| Formula | Symmetry | Case | Method | Result |
|---|---|---|---|---|
| W4Sr7O19 | C2/m | (20-1) surface | r2SCAN | surface energy σ 0.71 J m-2 |
| Ba3Lu4O9 | R3 | - | an optimally tuned hybrid (PBE-based) | tuned amount of Fock exchange in the short range 25.7 %; quadratic spread of the Wannier function used to tune the functional 1.66 Å² |
| YRbCs2F6 | Fm-3m | - | r2SCAN | density ρ 4.09 g/cm^3; energy relative to the most stable decomposition products 11 meV per atom; cohesive energy of the solid 4.72 eV per atom |
| Ba6Sb3O2 | C2/m | (40-3) surface | r2SCAN | ionization potential (IP) 2.09 eV |